DFT results

Crystal & Symmetry & Case & Theory & Remark & Tensile surface stress averaged over directions [N/m] \\
\hline
CsSmMnSe3 & Cmcm & (010) surface, terminated by Cs over 2 Se & r2SCAN+rVV10 & 4f levels left out & -0.2 \\
BiInS2 & R-3m & (0001) surface, terminated by half a layer of Bi over S & r2SCAN+rVV10 & - & -0.5 \\
Ba3Pt4Al4 & Cmcm & (110) surface, terminated by Ba over Pt & DFT (r2SCAN) & - & 0.9 \\
La2CF2 & P-3m1 & (0001) surface, ending in F over La & DFT (r2SCAN) & - & 1.4 \\
PaCl5 & C2/c & (110) surface, terminated by Cl over Cl and Cl & r2SCAN+rVV10 & - & 0.0 \\
Th2Ga & I4/mcm & (101) surface, terminated by Th over Ga & DFT (r2SCAN) & - & 1.5 \\
Y6VO12 & R-3 & (21-31) surface, ending in O over O and 2 O & DFT (r2SCAN) & - & 1.7 \\
Tl4Ta2S11 & P-1 & (010) surface, terminated by S over Tl (out of TlS), S, S, S (out of TlS), Ta and S & r2SCAN+rVV10 & - & 0.0 \\
Zr2Al3C4 & P63/mmc & (10-10) surface, terminated by Al2C (out of Al4C4) over AlC2 (out of Zr2AlC2), 2 Zr (out of Zr2AlC2), Al2C3 (out of Al4C4) and Zr2AlC2 & DFT (r2SCAN) & - & 1.7 \\
FeAs2 & Pnnm & (101) surface, terminated by As over Fe & DFT (r2SCAN) & - & 0.8 \\
triclinic BiNbO4 & - & (011) surface, terminated by O over O and O & DFT (r2SCAN) & - & -0.4 \\
NdAuSn & P63/mmc & (21-30) surface, terminated by half a layer of Nd over AuSn & DFT (r2SCAN) & - & 1.1 \\